Computed values

compound	case	theory	remark	q(EF = E_VBM), a-In₂O₃ [e]	stable defect charge for the Fermi level at the bottom of the conduction band of amorphous In₂O₃ [e]
an O vacancy with added NH near the interface of amorphous HfO2 on amorphous In2O3	6.5 Å into the amorphous In2O3 from interface 1	r2SCAN	one site in one model; shallow levels aren't counted; the passivant doesn't stay bonded at the defect	2	0.00